DFT results

1. BiNa₃K₃Sb [Cm]: SG4 (remark: doubtful: it includes the strain energy of another functional's geometry) energy of formation -0.3 eV/atom
2. Ge2Bi2Se5 [P-3m1]: rev-vdW-DF2 energy of formation -0.3 eV/atom
3. ScNi5Ga7 [Imm2]: LDA (remark: doubtful: it includes the strain energy of another functional's geometry) energy of formation -0.5 eV/atom
4. PtPdMn₂Te₈ [C2/m]: GGA-PBEsol energy of formation -0.3 eV/atom
5. SnBa₂P₂ [P2₁/c]: PET-MAD-S 1.6 (machine-learned potential) energy of formation -1.0 eV/atom
6. GaAl₂Li₃O₆ [Cm]: MS-PBEl energy of formation -2.2 eV/atom
7. Cs₄H₃Br [Pmmm]: HSE06 energy of formation -0.6 eV/atom
8. TiW5PtAl [Pmm2]: r²SCAN+SOC energy of formation -0.1 eV/atom
9. AgLi₂AsS₄ [I4̄2m]: PET-MAD-S 1.6 (machine-learned potential) energy of formation -0.7 eV/atom
10. HgCd₂Se₂Te [Cm]: HSE06 energy of formation -0.6 eV/atom
11. CdBaS₂ [Pnma]: HSE06 (remark: doubtful: it includes the strain energy of another functional's geometry) energy of formation -1.5 eV/atom
12. AlScO₃ perovskite [Pnma]: r²SCAN+D3(BJ)-ATM energy of formation -3.6 eV/atom
13. Mg₂SbPO₆ [Cmcm]: r²SCAN energy of formation -2.6 eV/atom
14. Ga₃RhCa₃Ge₂ [P6̄2m]: optB88-vdW (remark: doubtful: it includes the strain energy of another functional's geometry) energy of formation -0.7 eV/atom
15. Zr₃Pb₂SrF₁₈ [Immm]: r²SCAN energy of formation -3.7 eV/atom
16. Ba2AuCu [Amm2]: GGA-PBEsol energy of formation -0.3 eV/atom
17. La₂SbSe [R3̄m]: TM (remark: doubtful: it includes the strain energy of another functional's geometry) energy of formation -1.7 eV/atom
18. Al₈Ru₃FeNi₄La₄ [I4̄2m]: GGA-PBEsol energy of formation -0.4 eV/atom
19. ordered Ge₀.₇₅Si₀.₂₅ [P2₁/m]: HSE06 energy of formation 0.0 eV/atom
20. CaNi2Ga2 [P4/nmm]: r²SCAN energy of formation -0.4 eV/atom
21. Zr₄CN₂ [Imma]: MS1 (remark: doubtful: it includes the strain energy of another functional's geometry) energy of formation -1.3 eV/atom
22. NbTaCuSb₃ [I2₁2₁2₁]: mBEEF energy of formation -0.2 eV/atom
23. HfTlS₂F [P2₁/m]: GGA-PBEsol energy of formation -1.8 eV/atom
24. AlCuFeTi [F4̄3m]: r²SCAN (remark: doubtful: it includes the strain energy of another functional's geometry) energy of formation -0.2 eV/atom
25. Lu₄K₂RbCsP₄O₂ [Amm2]: MACE-MPA-0 (machine-learned potential) energy of formation -1.5 eV/atom
26. K₂SCl₄Br₂ [I4/m]: GGA-PBEsol energy of formation -1.1 eV/atom
27. Al₂CuPtRu₂ [Cmmm]: HSE06 (remark: doubtful: it includes the strain energy of another functional's geometry) energy of formation -0.6 eV/atom
28. Al₃Ga₂BSb₅As [Cm]: r²SCAN energy of formation -0.1 eV/atom
29. ordered MoSe₁.₅Te₀.₅ [P2/m], freestanding sheet, 1 layer: rev-vdW-DF2 energy of formation -0.5 eV/atom
30. Zn₃CdMgTe₅ [Imm2]: MS2 (remark: doubtful: it includes the strain energy of another functional's geometry) energy of formation -0.5 eV/atom
31. Sb₃AsS₆ [Pmc2₁], freestanding sheet, 1 layer: rev-vdW-DF2 (remark: doubtful: it includes the strain energy of another functional's geometry) energy of formation -0.2 eV/atom
32. V₂MgO₆ [C2/m]: mBEEF energy of formation -2.7 eV/atom; vs measured: formation enthalpy = -2208.3 kJ/mol (298 K)